{"compound": "N7 Si4 Ta1", "space_group": "No. 186", "method": "r²SCAN", "mean atomic volume [Å^3/atom]": 11.3}